G0W0 with spin-orbit coupling run on trigonal calcium bismuth sulfide (Ca6Bi2S9) (space group #164) finished: theoretical band gap = 1.71 eV
r²SCAN run on HP2O3 (space group P-1), no spin finished: theoretical band gap = 4.34 eV
r²SCAN+rVV10 run on orthorhombic Sr2MgIn3 intermetallic (space group #69) finished: theoretical band gap = 0.00 eV
r²SCAN run on hexagonal hafnium molybdenum carbide (Hf2MoC3) (space group #194) finished: theoretical band gap = 0.00 eV